First-principles data

compound & system & functional & remark & result \\
\hline
a free-standing (111) film of 5 cation layers cut from non-polar orthorhombic (Pbcn) HfO2 & indexed on a 4.9 × 5.7 × 5.2 Å cell, at -3% biaxial strain, bare & r²SCAN on r²SCAN+rVV10 geometries & not checked against measurements; the film left that phase as it relaxed, and what it became depends on the search & (E$_{slab}$ − N·E$_{bulk}$)/(2A), with E$_{bulk}$ at the same strain as the slab 1.212 J/m²; relative energy (unstrained monoclinic P21/c bulk taken as zero) 514.5 meV per cation; absolute difference in E$_{vac}$ between the top and bottom surfaces 0.00 eV \\
slab model of the orthorhombic Pca21 ZrO$_{2}$ (011) surface (free-standing, 8 cation layers) & biaxially strained by -3%, bare surfaces, polar axis [001], surface polarity assigned as cut & one-shot HSE06 on r²SCAN+rVV10 orbitals and geometries & not checked against measurements; the film left that phase as it relaxed, and what it became depends on the search & (E$_{slab}$ − N·E$_{bulk}$)/(2A), with E$_{bulk}$ at the same strain as the slab 1.065 J/m²; relative energy (unstrained monoclinic P21/c bulk taken as zero) 425.1 meV per cation \\
slab model of the orthorhombic Pca21 Hf$_{0.5}$Zr$_{0.5}$O$_{2}$ (001) surface (free-standing, 6 cation layers) & alternately stacked Hf and Zr planes, polar direction parallel to c, bare faces designated by the polarization of the bulk-truncated slab & LDA on r²SCAN+rVV10 geometries & not checked against measurements; the film left that phase as it relaxed, and what it became depends on the search & slab energy in excess of the bulk crystal divided by the total area of both surfaces 1.903 J/m²; energy above the bulk monoclinic (P21/c) polymorph 567.4 meV per cation; vacuum-level shift on going from the negatively to the positively polarised face -0.05 eV \\